Relaxed structures from a DFT study of these cases:
- the reaction Mg* + Cl* + CH3COOH(g) → Mg(CH3COO)* + HCl(g) at a top Mg atom (originally bonded to 5 Cl) on MgCl2(10-14)
- the reaction Mg(CH3COO)* + Cl* → Mg vacancy + MgCl(CH3COO)(g) at a top Mg atom (originally bonded to 5 Cl) on MgCl2(10-14)
- the reaction Mg* + 2 Cl* → Mg vacancy + MgCl2(g) at a top Mg atom (originally bonded to 5 Cl) on MgCl2(10-14)
- the reaction Mg* + 2 Cl* + CH3COOH(g) → Mg vacancy + MgCl(CH3COO)(g) + HCl(g) at a top Mg atom (originally bonded to 5 Cl) on MgCl2(10-14)
- the etch reaction MgCl2(s) + CH3COOH(g) → MgCl(CH3COO)(g) + HCl(g) of bulk MgCl2 (R-3m)
- a top Mg atom (originally bonded to 5 Cl) carrying 1 CH3COO (the surface has 1 Cl fewer) on MgCl2(10-14)

They can include metastable forms and reference structures, such as a clean host or a free molecule. Learned potentials proposed many of the starting structures, and made any amorphous part.

A slab (2 C, 47 Cl, 3 H, 24 Mg and 2 O atoms), relaxed in r2SCAN+rVV10 with the first 18 atoms held:
78
Lattice="13.0282 0 0 -5.1109 11.9838 0 0 0 27.5" pbc="T T F"
Cl 9.892 1.832 6.002
Cl 6.869 3.83 6.003
Cl 3.846 5.826 6.003
Cl 0.823 7.823 6.002
Cl -2.2 9.82 6
Cl 7.805 11.818 6
Cl 5.068 1.102 6.438
Cl 2.045 3.099 6.439
Cl -0.978 5.096 6.438
Cl 9.027 7.093 6.437
Cl 6.004 9.091 6.437
Cl 2.981 11.088 6.437
Mg 7.574 1.609 6.532
Mg 4.551 3.606 6.533
Mg 1.528 5.603 6.533
Mg -1.496 7.6 6.531
Mg 8.51 9.597 6.531
Mg 5.486 11.595 6.531
Mg 4.949 0.924 8.917
Cl 7.422 1.387 8.95
Cl 9.485 4.526 8.938
Mg -1.086 4.916 8.922
Cl 6.474 6.519 8.947
Mg 8.927 6.948 8.91
Mg 5.905 8.937 8.913
Mg 2.879 10.924 8.912
Cl 2.49 0.509 9.028
Cl -0.513 2.5 9.044
Mg 1.916 2.925 8.954
Cl 4.388 3.375 8.964
Cl 1.382 5.376 8.963
Cl -1.631 7.382 8.953
Cl 3.457 8.504 8.953
Cl 8.374 9.399 8.959
Cl 0.427 10.489 8.96
Cl 5.354 11.382 8.957
Cl 9.93 1.982 11.317
Cl 4.928 0.827 11.425
Cl 6.933 3.97 11.383
Mg 9.404 4.428 11.439
Cl -1.178 4.865 11.44
Cl 3.946 5.952 11.405
Cl 8.852 6.849 11.422
Cl 0.944 7.931 11.41
Cl 5.846 8.837 11.43
Cl -2.081 9.91 11.448
Cl 2.828 10.82 11.426
Cl 1.839 2.834 11.527
Mg 6.408 6.418 11.455
Mg 3.404 8.403 11.463
Mg 0.378 10.387 11.472
Mg 2.473 0.407 11.55
Mg -0.638 2.433 11.633
Cl 0.002 0.005 11.689
O 11.817 2.449 13.615
Mg 9.814 1.755 13.697
Mg 6.787 3.699 13.798
Mg 3.837 5.715 13.821
Mg 0.826 7.701 13.825
Cl 9.233 4.261 13.922
Cl 6.296 6.224 13.941
Mg -2.163 9.67 13.877
Cl 2.6 0.14 13.993
Cl 3.309 8.204 13.957
Cl 0.341 10.162 13.961
Mg 7.94 11.699 14.138
Cl 7.509 1.472 14.265
Cl 1.514 5.461 14.318
Cl 4.489 3.487 14.371
Cl -1.479 7.429 14.388
Cl 5.526 11.629 14.427
Cl 8.578 9.455 14.552
C -0.592 2.423 14.762
O 0.127 1.466 15.085
H -1.076 4.463 15.217
C -0.857 3.529 15.728
H 11.288 3.249 16.313
H -0.022 3.634 16.414

A slab (2 C, 47 Cl, 3 H, 24 Mg and 2 O atoms), relaxed in r2SCAN+rVV10 with the first 18 atoms held:
78
Lattice="13.0282 0 0 -5.1109 11.9838 0 0 0 27.5" pbc="T T F"
Cl 9.892 1.832 6.002
Cl 6.869 3.83 6.003
Cl 3.846 5.826 6.003
Cl 0.823 7.823 6.002
Cl -2.2 9.82 6
Cl 7.805 11.818 6
Cl 5.068 1.102 6.438
Cl 2.045 3.099 6.439
Cl -0.978 5.096 6.438
Cl 9.027 7.093 6.437
Cl 6.004 9.091 6.437
Cl 2.981 11.088 6.437
Mg 7.574 1.609 6.532
Mg 4.551 3.606 6.533
Mg 1.528 5.603 6.533
Mg -1.496 7.6 6.531
Mg 8.51 9.597 6.531
Mg 5.486 11.595 6.531
Mg 4.966 0.938 8.913
Mg 1.925 2.921 8.917
Cl 6.462 6.523 8.937
Mg 8.919 6.914 8.922
Cl 3.451 8.516 8.947
Mg 5.904 8.945 8.91
Mg 2.882 10.934 8.914
Cl 2.515 0.502 8.96
Cl 7.442 1.395 8.958
Cl -0.534 2.506 9.028
Cl 4.399 3.384 8.951
Cl 9.492 4.497 9.044
Mg -1.107 4.922 8.954
Cl 1.364 5.372 8.964
Cl -1.641 7.373 8.962
Cl 8.374 9.379 8.953
Cl 0.434 10.501 8.954
Cl 5.351 11.396 8.959
Cl 6.907 3.979 11.316
Cl 4.916 0.833 11.426
Cl 1.905 2.824 11.425
Cl 3.909 5.967 11.383
Mg 6.38 6.425 11.438
Cl 8.827 6.861 11.44
Cl 0.923 7.949 11.405
Cl 5.829 8.846 11.422
Cl -2.08 9.928 11.41
Cl 2.823 10.834 11.431
Cl 7.924 11.907 11.448
Mg 2.465 0.4 11.472
Cl -1.185 4.831 11.527
Mg 3.386 8.415 11.455
Mg 0.381 10.4 11.463
Mg -0.55 2.404 11.551
Mg 9.367 4.43 11.632
Cl 10.006 2.002 11.688
O 8.792 4.445 13.615
Mg 6.79 3.752 13.697
Mg 3.764 5.696 13.798
Mg 0.813 7.712 13.821
Mg -2.198 9.698 13.824
Cl 6.209 6.257 13.922
Cl 3.273 8.221 13.941
Mg 7.843 11.667 13.877
Cl 2.428 0.175 13.961
Cl -0.424 2.137 13.993
Cl 0.286 10.201 13.956
Mg 10.025 1.71 14.136
Cl 4.485 3.47 14.265
Cl -1.509 7.458 14.318
Cl 7.611 1.64 14.425
Cl 1.465 5.484 14.371
Cl 8.526 9.426 14.388
Cl 5.555 11.451 14.551
C 9.412 4.418 14.762
O 10.131 3.461 15.085
H 8.934 6.459 15.217
C 9.147 5.524 15.728
H 8.259 5.247 16.308
H 9.98 5.625 16.418

A slab (2 C, 47 Cl, 3 H, 24 Mg and 2 O atoms), relaxed in r2SCAN+rVV10 with the first 18 atoms held:
78
Lattice="13.0282 0 0 -5.1109 11.9838 0 0 0 27.5" pbc="T T F"
Cl 9.892 1.832 6.002
Cl 6.869 3.83 6.003
Cl 3.846 5.826 6.003
Cl 0.823 7.823 6.002
Cl -2.2 9.82 6
Cl 7.805 11.818 6
Cl 5.068 1.102 6.438
Cl 2.045 3.099 6.439
Cl -0.978 5.096 6.438
Cl 9.027 7.093 6.437
Cl 6.004 9.091 6.437
Cl 2.981 11.088 6.437
Mg 7.574 1.609 6.532
Mg 4.551 3.606 6.533
Mg 1.528 5.603 6.533
Mg -1.496 7.6 6.531
Mg 8.51 9.597 6.531
Mg 5.486 11.595 6.531
Mg 4.948 0.924 8.917
Cl 9.485 4.525 8.938
Mg -1.086 4.916 8.922
Cl 6.475 6.519 8.948
Mg 8.927 6.947 8.911
Mg 5.906 8.937 8.913
Mg 2.879 10.925 8.912
Cl 2.49 0.509 9.029
Cl 7.422 1.386 8.95
Cl -0.512 2.5 9.044
Mg 1.916 2.925 8.954
Cl 4.388 3.374 8.965
Cl 1.382 5.376 8.963
Cl -1.631 7.382 8.953
Cl 3.457 8.504 8.954
Cl 8.374 9.399 8.959
Cl 0.427 10.489 8.96
Cl 5.354 11.382 8.957
Cl 9.93 1.981 11.319
Cl 4.929 0.827 11.426
Cl 6.933 3.97 11.383
Mg 9.403 4.428 11.44
Cl -1.178 4.865 11.441
Cl 3.946 5.951 11.405
Cl 8.852 6.848 11.423
Cl 0.943 7.931 11.409
Cl 5.846 8.837 11.431
Cl -2.081 9.91 11.448
Cl 2.828 10.819 11.427
Cl 1.839 2.834 11.528
Mg 6.409 6.418 11.456
Mg 3.403 8.403 11.464
Mg 0.377 10.387 11.473
Mg 2.474 0.408 11.552
Mg -0.639 2.434 11.633
Cl 0.001 0.005 11.691
O 11.816 2.452 13.617
Mg 9.815 1.757 13.701
Mg 6.786 3.696 13.797
Mg 3.835 5.713 13.821
Mg 0.824 7.699 13.824
Cl 9.231 4.258 13.925
Cl 6.295 6.223 13.941
Mg -2.163 9.671 13.878
Cl 2.603 0.14 13.993
Cl 3.308 8.202 13.957
Cl 0.341 10.16 13.961
Mg 7.941 11.702 14.138
Cl 7.508 1.469 14.262
Cl 1.512 5.459 14.316
Cl 4.488 3.485 14.37
Cl -1.482 7.429 14.385
Cl 5.528 11.633 14.436
Cl 8.578 9.459 14.556
C -0.587 2.428 14.76
O 0.134 1.472 15.08
H -1.095 4.462 15.221
C -0.846 3.534 15.727
H 11.322 3.237 16.34
H 0.007 3.656 16.389

A slab (2 C, 47 Cl, 3 H, 24 Mg and 2 O atoms), relaxed in r2SCAN+rVV10 with the first 18 atoms held:
78
Lattice="13.0282 0 0 -5.1109 11.9838 0 0 0 27.5" pbc="T T F"
Cl 9.892 1.832 6.002
Cl 6.869 3.83 6.003
Cl 3.846 5.826 6.003
Cl 0.823 7.823 6.002
Cl -2.2 9.82 6
Cl 7.805 11.818 6
Cl 5.068 1.102 6.438
Cl 2.045 3.099 6.439
Cl -0.978 5.096 6.438
Cl 9.027 7.093 6.437
Cl 6.004 9.091 6.437
Cl 2.981 11.088 6.437
Mg 7.574 1.609 6.532
Mg 4.551 3.606 6.533
Mg 1.528 5.603 6.533
Mg -1.496 7.6 6.531
Mg 8.51 9.597 6.531
Mg 5.486 11.595 6.531
Cl 2.526 0.515 8.938
Mg 4.972 0.952 8.91
Mg 1.922 2.929 8.922
Mg 8.91 6.913 8.917
Mg 5.893 8.933 8.911
Cl 8.365 9.37 8.949
Cl 0.43 10.512 8.947
Mg 2.878 10.938 8.914
Cl 7.445 1.405 8.96
Cl -0.525 2.509 9.044
Cl 4.404 3.395 8.954
Cl 9.494 4.489 9.029
Mg -1.086 4.909 8.954
Cl 1.376 5.38 8.963
Cl 6.454 6.507 8.96
Cl -1.644 7.359 8.963
Cl 3.439 8.515 8.953
Cl 5.343 11.39 8.957
Cl 7.928 11.91 11.319
Mg 2.469 0.403 11.441
Cl 4.911 0.845 11.423
Cl 1.911 2.824 11.441
Cl 6.906 3.973 11.449
Cl 3.899 5.979 11.409
Cl 8.829 6.857 11.425
Cl 0.9 7.963 11.404
Cl 5.816 8.846 11.425
Cl -2.094 9.933 11.381
Cl 2.808 10.843 11.43
Cl -1.141 4.802 11.528
Mg 6.379 6.423 11.473
Mg 3.366 8.426 11.462
Mg 0.362 10.412 11.456
Mg -0.537 2.367 11.633
Mg 9.406 4.435 11.552
Cl 10.006 2.002 11.692
O -0.295 1.846 13.615
Mg 7.766 11.716 13.7
Mg 3.734 5.78 13.824
Mg 0.725 7.769 13.821
Mg -2.288 9.689 13.794
Cl 2.383 0.176 13.924
Mg 6.717 3.802 13.878
Cl 0.228 10.231 13.94
Cl 9.109 4.448 13.994
Cl 6.185 6.301 13.961
Cl 3.22 8.262 13.955
Mg 9.735 1.913 14.14
Cl 1.403 5.534 14.32
Cl 8.409 9.481 14.261
Cl 4.388 3.552 14.385
Cl -1.581 7.494 14.369
Cl 5.505 11.65 14.438
Cl 7.42 1.616 14.555
C -0.56 2.412 14.759
O 11.307 2.704 15.079
H 1.509 2.764 15.213
C 0.563 2.602 15.723
H 0.647 1.679 16.308
H 0.333 3.413 16.41

A molecule (2 C, 1 Cl, 3 H, 1 Mg and 2 O atoms), relaxed in r2SCAN+rVV10:
9
pbc="F F F"
Mg -1.753 0.193 -1.29
Cl -3.506 0.4 -2.575
O 0.154 -0.349 -1.176
C 0.094 -0.026 0.056
C 1.29 -0.152 0.94
O -1.004 0.42 0.53
H 2.099 -0.665 0.431
H 1.613 0.85 1.23
H 1.012 -0.672 1.855
